First-principles data

cubic CoSi (cobalt monosilicide) in #198, suspended (111)-oriented film, 1.27 nm in thickness,, 20 atomic planes, top and bottom surfaces differ, upper one terminated by Co and cut 0.71 Å above the nearest underlying Si plane / r²SCAN (remark: magnetic here, unlike the bulk, perhaps spuriously; functionals differ widely on its moments) / maximum atomic magnetic moment: 0.85 μB / minimum local magnetic moment (negative if antiparallel to the largest): -0.53 μB / sum of local magnetic moments per 40-atom cell: 6.42 μB
cubic Fe (iron) in #229, (110) cleavage with Cu replacing Fe atoms at the fracture plane, 4.55 Cu atoms/nm² (1 per 4 primitive surface cells), charge-neutral supercell, cleaved between atomic layers 1.97 Å apart / PBEsol / max. atomic magnetic moment (rigid opening displacement δ = 0.25 Å): 2.36 μB / max. atomic magnetic moment (rigid opening displacement δ = 0.45 Å): 2.47 μB / max. atomic magnetic moment (rigid opening displacement δ = 0.55 Å): 2.52 μB / max. atomic magnetic moment (rigid opening displacement δ = 0.65 Å): 2.56 μB / max. atomic magnetic moment (rigid opening displacement δ = 0.9 Å): 2.62 μB / max. atomic magnetic moment (rigid opening displacement δ = 1.4 Å): 2.66 μB
cubic CoSi2 (cobalt disilicide) in #225, isolated [110] nanowire with a diameter of 0.62 nm, made, Co3Si6 per period, 9 atoms in total / RPBE on rescaled r²SCAN geometries (remark: functionals differ widely on its moments) / maximum atomic magnetic moment: 0.60 μB / minimum local magnetic moment (negative if antiparallel to the largest): 0.00 μB / sum of local magnetic moments per 9-atom cell: 1.36 μB
tetragonal TaP (tantalum phosphide) in #109, suspended (001)-oriented film, 0.57 nm in thickness,, Ta-terminated upper face, dissimilar lower face, 4 atomic layers / r²SCAN (remark: magnetic here, unlike the bulk, perhaps spuriously; functionals differ widely on its moments) / maximum atomic magnetic moment: 0.81 μB / minimum local magnetic moment (negative if antiparallel to the largest): -0.03 μB / sum of local magnetic moments per 4-atom cell: 0.90 μB
cubic Rh (rhodium metal) in #225, isolated [110] nanowire with a diameter of 0.96 nm, made, 14 atoms/cell / PBEsol on rescaled r²SCAN geometries (remark: functionals differ widely on its moments) / maximum atomic magnetic moment: 0.30 μB / minimum local magnetic moment (negative if antiparallel to the largest): 0.03 μB / sum of local magnetic moments per 14-atom cell: 2.80 μB
hexagonal Ru (ruthenium metal) in #194, suspended (10-10)-oriented film, 0.7 nm in thickness,, 6-layer slab, Ru-terminated on both sides with an as-cut outer interlayer spacing of 0.78 Å, ordered H adlayer on the top surface at 8.7 atoms/nm² / r²SCAN (remark: magnetic here, unlike the bulk, perhaps spuriously; functionals differ widely on its moments) / maximum atomic magnetic moment: 0.34 μB / minimum local magnetic moment (negative if antiparallel to the largest): -0.02 μB / sum of local magnetic moments per 7-atom cell: 0.55 μB
cubic CoAl (cobalt aluminide) in #221, isolated [111] nanowire with a diameter of 0.64 nm, made, Al7Co7 per period, 14 atoms in total / PBEsol (remark: a lower magnetic state may have been missed) / maximum atomic magnetic moment: 0.70 μB / minimum local magnetic moment (negative if antiparallel to the largest): -0.03 μB / sum of local magnetic moments per 14-atom cell: 4.42 μB
TiAl in P4/mmm, free-standing 0.46 nm thick (111) film, indices of the four-atom cell, 2 atomic layers / PBEsol on rescaled r²SCAN geometries (remark: a lower magnetic state may have been missed) / maximum atomic magnetic moment: 0.84 μB / minimum local magnetic moment (negative if antiparallel to the largest): 0.00 μB / sum of local magnetic moments per 4-atom cell: 1.68 μB
hexagonal SiC (silicon carbide) in #186, decohesion between adjacent (10-10) planes, 4H, initial layer spacing at the cut 0.89 Å, two (Si+C)-terminated surfaces / r²SCAN / max. atomic magnetic moment (rigid opening displacement δ = 1.4 Å): 0.19 μB / max. atomic magnetic moment (rigid opening displacement δ = 1.9 Å): 0.32 μB / max. atomic magnetic moment (rigid opening displacement δ = 2.6 Å): 0.43 μB / max. atomic magnetic moment (rigid opening displacement δ = 3.6 Å): 0.44 μB / largest magnetic moment on any atom after complete rigid separation: 0.44 μB
tetragonal NbAs (niobium arsenide) in #109, suspended (001)-oriented film, 1.77 nm in thickness,, Nb-terminated upper face, dissimilar lower face, 12 atomic layers / r²SCAN (remark: magnetic here, unlike the bulk, perhaps spuriously) / maximum atomic magnetic moment: 1.23 μB / minimum local magnetic moment (negative if antiparallel to the largest): -0.05 μB / sum of local magnetic moments per 12-atom cell: 1.26 μB
TiSi in Pnma, free-standing 0.85 nm diameter [010] nanowire, 14 atoms per repeat, as Ti7Si7 / r²SCAN (remark: magnetic here, unlike the bulk, perhaps spuriously) / maximum atomic magnetic moment: 1.51 μB / minimum local magnetic moment (negative if antiparallel to the largest): -0.04 μB / sum of local magnetic moments per 14-atom cell: 3.99 μB
hexagonal TaN (tantalum mononitride) in #187, suspended (0001)-oriented film, 1.3 nm in thickness,, 9-layer slab, Ta-terminated on both sides / RPBE on rescaled r²SCAN geometries (remark: functionals differ widely on its moments) / maximum atomic magnetic moment: 0.00 μB
Co in Fm-3m, free-standing 1.8 nm thick (111) film, 9 atomic layers / RPBE on rescaled PBEsol geometries (remark: a lower magnetic state may have been missed) / maximum atomic magnetic moment: 1.76 μB / minimum local magnetic moment (negative if antiparallel to the largest): 1.70 μB / sum of local magnetic moments per 9-atom cell: 15.44 μB
hexagonal Si3N4 (silicon nitride) in #176, (10-10) cleavage through a layer of interstitial H, β-Si3N4 structure, H areal density 4.53 nm⁻² (1 per primitive 2D cell), charge-neutral cell, cleaved at an interlayer spacing of 1.24 Å, both surfaces Si-terminated / r²SCAN / max. atomic magnetic moment (rigid opening displacement δ = 2.2 Å): 0.26 μB / largest magnetic moment on any atom after complete rigid separation: 0.27 μB
cubic TiN (titanium mononitride) in #225, suspended (111)-oriented film, 0.61 nm in thickness,, 5-layer slab, Ti-terminated on both sides / RPBE on rescaled r²SCAN geometries / maximum atomic magnetic moment: 0.75 μB / minimum local magnetic moment (negative if antiparallel to the largest): -0.08 μB / sum of local magnetic moments per 5-atom cell: 1.40 μB
cubic RuAl (ruthenium aluminide) in #221, decohesion between adjacent (111) planes, complementary Ru- and Al-terminated surfaces, initial interplanar distance 0.86 Å at the cleavage plane / r²SCAN (remark: r2SCAN probably overstates the clean faces' magnetism) / largest magnetic moment on any atom after complete rigid separation: 1.27 μB
cubic W (tungsten) in #229, isolated [100] nanowire with a diameter of 0.44 nm, made, 3 atoms/cell / RPBE on rescaled r²SCAN geometries (remark: another spin state competes) / maximum atomic magnetic moment: 0.14 μB / minimum local magnetic moment (negative if antiparallel to the largest): -0.02 μB / sum of local magnetic moments per 3-atom cell: 0.26 μB
tetragonal TaAs (tantalum arsenide) in #109, isolated [110] nanowire with a diameter of 0.43 nm, made, Ta2As2 per period, 4 atoms in total / RPBE on rescaled r²SCAN geometries / maximum atomic magnetic moment: 0.72 μB / minimum local magnetic moment (negative if antiparallel to the largest): -0.72 μB / sum of local magnetic moments per 4-atom cell: 0.00 μB
cubic Ir (iridium) in #225, suspended (110)-oriented film, 0.68 nm in thickness,, slab of 5 atomic layers, ordered Cl adlayer (9.5 atoms/nm²) on the top surface / r²SCAN (remark: magnetic here, unlike the bulk, perhaps spuriously; functionals differ widely on its moments) / maximum atomic magnetic moment: 0.60 μB / minimum local magnetic moment (negative if antiparallel to the largest): 0.00 μB / sum of local magnetic moments per 6-atom cell: 1.18 μB
hexagonal WC (tungsten carbide) in #187, isolated [2-1-10] nanowire with a diameter of 1.09 nm, made, W13C13 per period, 26 atoms in total / r²SCAN (remark: magnetic here, unlike the bulk, perhaps spuriously; functionals differ widely on its moments; its moments gain little, and may vanish with more k-points; another spin state competes) / maximum atomic magnetic moment: 0.22 μB / minimum local magnetic moment (negative if antiparallel to the largest): -0.06 μB / sum of local magnetic moments per 26-atom cell: 0.35 μB
RhAl in Pm-3m, free-standing 0.21 nm thick (110) film, 1 atomic layer / RPBE on rescaled r²SCAN geometries / maximum atomic magnetic moment: 0.47 μB / minimum local magnetic moment (negative if antiparallel to the largest): -0.01 μB / sum of local magnetic moments per 2-atom cell: 0.46 μB
NbP in I41md, free-standing 1.21 nm diameter [100] nanowire, 24 atoms per repeat, as Nb12P12 / PBEsol on rescaled r²SCAN geometries / maximum atomic magnetic moment: 0.48 μB / minimum local magnetic moment (negative if antiparallel to the largest): -0.11 μB / sum of local magnetic moments per 24-atom cell: 1.14 μB
hexagonal Os (osmium) in #194, isolated [0001] nanowire with a diameter of 1.24 nm, made, 37 atoms/cell / r²SCAN (remark: magnetic here, unlike the bulk, perhaps spuriously; functionals differ widely on its moments) / maximum atomic magnetic moment: 0.80 μB / minimum local magnetic moment (negative if antiparallel to the largest): -0.67 μB / sum of local magnetic moments per 37-atom cell: 1.81 μB
cubic RuSi (ruthenium monosilicide) in #221, suspended (100)-oriented film, 1.02 nm in thickness,, 7-layer slab, Si-terminated on both sides / r²SCAN (remark: magnetic here, unlike the bulk, perhaps spuriously; functionals differ widely on its moments) / maximum atomic magnetic moment: 0.14 μB / minimum local magnetic moment (negative if antiparallel to the largest): 0.00 μB / sum of local magnetic moments per 7-atom cell: 0.60 μB
Mo3Al in Pm-3n, free-standing 0.43 nm thick (100) film, 3 atomic layers, both faces Al/Mo-terminated / PBEsol on rescaled r²SCAN geometries (remark: functionals differ widely on its moments) / maximum atomic magnetic moment: 0.00 μB
AlN in P63mc, cleavage through a sheet of interstitial N in the (10-10) plane, wurtzite structure, 1.62 N per nm² or 1 per 4 primitive cells of the plane, neutral cell, cut between atomic planes 1.79 Å apart, with Al and N outermost on both sides / r²SCAN / max. atomic magnetic moment (rigid opening displacement δ = 0.25 Å): 0.45 μB / max. atomic magnetic moment (rigid opening displacement δ = 0.45 Å): 0.45 μB / max. atomic magnetic moment (rigid opening displacement δ = 0.65 Å): 0.45 μB / max. atomic magnetic moment (rigid opening displacement δ = 0.9 Å): 0.45 μB / max. atomic magnetic moment (rigid opening displacement δ = 1.4 Å): 0.44 μB / max. atomic magnetic moment (rigid opening displacement δ = 2.2 Å): 0.44 μB
Mo in Im-3m, free-standing 0.79 nm diameter [110] nanowire, 14 atoms per repeat / PBEsol on rescaled r²SCAN geometries / maximum atomic magnetic moment: 0.16 μB / minimum local magnetic moment (negative if antiparallel to the largest): -0.01 μB / sum of local magnetic moments per 14-atom cell: 1.34 μB
orthorhombic TiSi2 (titanium disilicide) in #70, suspended (001)-oriented film, 1.07 nm in thickness,, 5-atomic-layer slab, axes chosen so that a < b < c / RPBE on rescaled r²SCAN geometries (remark: functionals differ widely on its moments) / maximum atomic magnetic moment: 0.00 μB
orthorhombic IrSi (iridium monosilicide) in #62, isolated [100] nanowire with a diameter of 0.44 nm, made, Ir3Si3 per period, 6 atoms in total / RPBE on rescaled r²SCAN geometries (remark: partly reconstructed from the ideal cut) / maximum atomic magnetic moment: 0.22 μB / minimum local magnetic moment (negative if antiparallel to the largest): 0.02 μB / sum of local magnetic moments per 6-atom cell: 0.50 μB
IrAl in Pm-3m, free-standing 1.95 nm thick (100) film, 13 atomic layers, both faces Al-terminated / PBEsol on rescaled r²SCAN geometries (remark: the relaxation wasn't fully converged) / maximum atomic magnetic moment: 0.11 μB / minimum local magnetic moment (negative if antiparallel to the largest): 0.00 μB / sum of local magnetic moments per 13-atom cell: 0.48 μB
cubic Nb (niobium metal) in #229, isolated [100] nanowire with a diameter of 0.65 nm, made, 6 atoms/cell / RPBE on rescaled r²SCAN geometries (remark: functionals differ widely on its moments; its moments gain little, and may vanish with more k-points) / maximum atomic magnetic moment: 0.00 μB
cubic NiAl (nickel monoaluminide) in #221, isolated [100] nanowire with a diameter of 0.56 nm, made, Al3Ni3 per period, 6 atoms in total / RPBE on rescaled r²SCAN geometries (remark: functionals differ widely on its moments; its moments gain little, and may vanish with more k-points) / maximum atomic magnetic moment: 0.00 μB